Computed values

[r²SCAN] CaAuGa2 (space group Cmcm, orthorhombic), 197Au Mössbauer resonance: Au quadrupole splitting = -0.91 mm/s, electric field gradient (EFG) V_zz at gold nuclei = -8.34 ×10²¹ V/m², Au quadrupolar asymmetry parameter η_Q = 0.43
[r²SCAN] Ba8IrAu2Zn (space group P2/m, monoclinic), 193Ir Mössbauer resonance: Ir quadrupole splitting = -0.45 mm/s, electric field gradient (EFG) V_zz at iridium nuclei = -2.67 ×10²¹ V/m², Ir quadrupolar asymmetry parameter η_Q = 0.78
[r²SCAN] Ca2MgAu6 (space group P-3m1), 197Au Mössbauer spectrum: Au quadrupole splitting = -1.46 mm/s, electric field gradient (EFG) V_zz at gold nuclei = -13.7 ×10²¹ V/m², Au quadrupolar asymmetry parameter η_Q = 0.15
[r²SCAN] Sc3TaIr4 (space group I4/mmm, tetragonal), 193Ir Mössbauer resonance: Ir quadrupole splitting = -1.45 mm/s, electric field gradient (EFG) V_zz at iridium nuclei = -8.48 ×10²¹ V/m², Ir quadrupolar asymmetry parameter η_Q = 0.82
[r2SCAN+rVV10] BaAu2SnSb (space group I-4m2, tetragonal), 197Au Mössbauer resonance: Au quadrupole splitting = -1.37 mm/s, electric field gradient (EFG) V_zz at gold nuclei = -12.8 ×10²¹ V/m², Au quadrupolar asymmetry parameter η_Q = 0.26
[r²SCAN] LaIr2GaSi (space group I4mm, tetragonal), 193Ir Mössbauer resonance: Ir quadrupole splitting = -0.79 mm/s, electric field gradient (EFG) V_zz at iridium nuclei = -4.81 ×10²¹ V/m², Ir quadrupolar asymmetry parameter η_Q = 0.64
[r²SCAN] Sr2Au6ZnSi (space group R-3m), 197Au Mössbauer spectrum: Au quadrupole splitting = -2.49 mm/s, electric field gradient (EFG) V_zz at gold nuclei = -23.1 ×10²¹ V/m²
[r²SCAN] LaIrPdSb2 (space group P4/nmm), 193Ir Mössbauer spectrum: Ir quadrupole splitting = -1.38 mm/s, electric field gradient (EFG) V_zz at iridium nuclei = -8.96 ×10²¹ V/m², Ir quadrupolar asymmetry parameter η_Q = 0.00
[r²SCAN] NiPd2AuAl4 (space group R-3m, rhombohedral), 197Au Mössbauer resonance: Au quadrupole splitting = 0.26 mm/s, electric field gradient (EFG) V_zz at gold nuclei = 2.49 ×10²¹ V/m², Au quadrupolar asymmetry parameter η_Q = 0.00
[r²SCAN] ScCo2IrB (space group P4/mmm, tetragonal), 193Ir Mössbauer resonance: Ir quadrupole splitting = -3.95 mm/s, electric field gradient (EFG) V_zz at iridium nuclei = -25.6 ×10²¹ V/m², Ir quadrupolar asymmetry parameter η_Q = 0.00
[r²SCAN] YAuGa3 (space group I-4m2, tetragonal), 197Au Mössbauer resonance: Au quadrupole splitting = -1.61 mm/s, electric field gradient (EFG) V_zz at gold nuclei = -15.2 ×10²¹ V/m², Au quadrupolar asymmetry parameter η_Q = 0.00
[r²SCAN] Ca2AuZn3Al4 (space group P-4m2, tetragonal), 197Au Mössbauer resonance: Au quadrupole splitting = -0.91 mm/s, electric field gradient (EFG) V_zz at gold nuclei = -8.54 ×10²¹ V/m², Au quadrupolar asymmetry parameter η_Q = 0.00
[r²SCAN] HfZrAu (space group I4mm, tetragonal), 197Au Mössbauer resonance: Au quadrupole splitting = -2.49 mm/s, electric field gradient (EFG) V_zz at gold nuclei = -23.5 ×10²¹ V/m², Au quadrupolar asymmetry parameter η_Q = 0.00
[r²SCAN] Ag3AuSe3 (space group P-1, triclinic), 197Au Mössbauer resonance: Au quadrupole splitting = -3.73 mm/s, electric field gradient (EFG) V_zz at gold nuclei = -34.0 ×10²¹ V/m², Au quadrupolar asymmetry parameter η_Q = 0.45
[r²SCAN] La3Au2Zn (space group P4/mmm), 197Au Mössbauer spectrum: Au quadrupole splitting = -0.32 mm/s, electric field gradient (EFG) V_zz at gold nuclei = -3.06 ×10²¹ V/m², Au quadrupolar asymmetry parameter η_Q = 0.00
[r²SCAN] V6Cr5Ir (space group Immm, orthorhombic), 193Ir Mössbauer resonance: Ir quadrupole splitting = 0.41 mm/s, electric field gradient (EFG) V_zz at iridium nuclei = 2.61 ×10²¹ V/m², Ir quadrupolar asymmetry parameter η_Q = 0.21
[r2SCAN+rVV10] FrAuUSe3 (space group Cmcm), 197Au Mössbauer spectrum: Au quadrupole splitting = -1.02 mm/s, electric field gradient (EFG) V_zz at gold nuclei = -9.64 ×10²¹ V/m², Au quadrupolar asymmetry parameter η_Q = 0.02
[r²SCAN] Ba2AuIn3Ga4 (space group P-4m2, tetragonal), 197Au Mössbauer resonance: Au quadrupole splitting = -0.73 mm/s, electric field gradient (EFG) V_zz at gold nuclei = -6.85 ×10²¹ V/m², Au quadrupolar asymmetry parameter η_Q = 0.00
[r²SCAN] La3Au2Zn9 (space group Immm, orthorhombic), 197Au Mössbauer resonance: Au quadrupole splitting = 2.05 mm/s, electric field gradient (EFG) V_zz at gold nuclei = 17.6 ×10²¹ V/m², Au quadrupolar asymmetry parameter η_Q = 0.79
[r²SCAN] Rb2GdIrO6 (space group Fm-3m, cubic), 193Ir Mössbauer resonance: Ir quadrupole splitting = -0.56 mm/s, electric field gradient (EFG) V_zz at iridium nuclei = -3.61 ×10²¹ V/m², Ir quadrupolar asymmetry parameter η_Q = 0.00
[r²SCAN] IrPd3B2 (space group C2/m, monoclinic), 193Ir Mössbauer resonance: Ir quadrupole splitting = -3.82 mm/s, electric field gradient (EFG) V_zz at iridium nuclei = -24.0 ×10²¹ V/m², Ir quadrupolar asymmetry parameter η_Q = 0.44
[r2SCAN+rVV10] SnIrSe4 (space group C2/m, monoclinic), 193Ir Mössbauer resonance: Ir quadrupole splitting = -1.60 mm/s, electric field gradient (EFG) V_zz at iridium nuclei = -10.3 ×10²¹ V/m², Ir quadrupolar asymmetry parameter η_Q = 0.14
[r2SCAN+rVV10] Ba4AuBi2 (space group R-3m, rhombohedral), 197Au Mössbauer resonance: Au quadrupole splitting = -0.06 mm/s, electric field gradient (EFG) V_zz at gold nuclei = -0.58 ×10²¹ V/m², Au quadrupolar asymmetry parameter η_Q = 0.00
[r²SCAN] Ta3Nb2Ir (space group Cmmm, orthorhombic), 193Ir Mössbauer resonance: Ir quadrupole splitting = -2.31 mm/s, electric field gradient (EFG) V_zz at iridium nuclei = -14.9 ×10²¹ V/m², Ir quadrupolar asymmetry parameter η_Q = 0.14
[r²SCAN] ScAuAl2 (space group Cmcm, orthorhombic), 197Au Mössbauer resonance: Au quadrupole splitting = 1.46 mm/s, electric field gradient (EFG) V_zz at gold nuclei = 13.6 ×10²¹ V/m², Au quadrupolar asymmetry parameter η_Q = 0.22
[r²SCAN] Sr8Au2Zn (space group C2/m), 197Au Mössbauer spectrum: Au quadrupole splitting = 0.05 mm/s, electric field gradient (EFG) V_zz at gold nuclei = 0.43 ×10²¹ V/m², Au quadrupolar asymmetry parameter η_Q = 0.06
[r²SCAN] Mg3IrAg2 (space group Cmmm, orthorhombic), 193Ir Mössbauer resonance: Ir quadrupole splitting = 0.71 mm/s, electric field gradient (EFG) V_zz at iridium nuclei = 4.59 ×10²¹ V/m², Ir quadrupolar asymmetry parameter η_Q = 0.20
[r²SCAN] Ba5RhAu (space group C2/c), 197Au Mössbauer spectrum: Au quadrupole splitting = -3.17 mm/s, electric field gradient (EFG) V_zz at gold nuclei = -29.6 ×10²¹ V/m², Au quadrupolar asymmetry parameter η_Q = 0.24
[r²SCAN] Sc6IrAg5 (space group Immm, orthorhombic), 193Ir Mössbauer resonance: Ir quadrupole splitting = -0.95 mm/s, electric field gradient (EFG) V_zz at iridium nuclei = -6.12 ×10²¹ V/m², Ir quadrupolar asymmetry parameter η_Q = 0.21
[r²SCAN] Ag4AuIn (space group C2/m, monoclinic), 197Au Mössbauer resonance: Au quadrupole splitting = 0.47 mm/s, electric field gradient (EFG) V_zz at gold nuclei = 4.29 ×10²¹ V/m², Au quadrupolar asymmetry parameter η_Q = 0.38
[r²SCAN] La4IrSb (space group P21/m, monoclinic), 193Ir Mössbauer resonance: Ir quadrupole splitting = 3.31 mm/s, electric field gradient (EFG) V_zz at iridium nuclei = 19.3 ×10²¹ V/m², Ir quadrupolar asymmetry parameter η_Q = 0.85
[r²SCAN] RbAu(SO4)2 (space group P-1, triclinic), 197Au Mössbauer resonance: Au quadrupole splitting = 0.84 mm/s, electric field gradient (EFG) V_zz at gold nuclei = 7.70 ×10²¹ V/m², Au quadrupolar asymmetry parameter η_Q = 0.38